DFT results

β-Ga2O3 [C2/m], Cl on O's site next to Li on Ga's site, charge 0, spin 1/2, on the Ga site with 4 O at a mean 1.84 Å and the O site with 3 Ga at a mean 1.91 Å, about C1 symmetry by HSE06 hybrid DFT -> net spin on all the Cl atoms 0.01 electrons, net spin on all the Ga atoms -0.02 electrons, net spin on all the Li atoms -0.01 electrons, net spin on all the O atoms 1.01 electrons
monoclinic zirconia [P2_1/c, #14], complex formed by a gallium-on-zirconium substitution and a chlorine-on-oxygen substitution, defect charge +1, S = 1/2, O position (3 × Zr, d_avg = 2.09 Å), ~C1 point symmetry by DD-PBE0 on HSE06 geometries (remark: this charge is never the stable one) -> net spin on all the Cl atoms 0.02 electrons, net spin on all the Ga atoms 0.00 electrons, net spin on all the O atoms 1.02 electrons, net spin on all the Zr atoms -0.03 electrons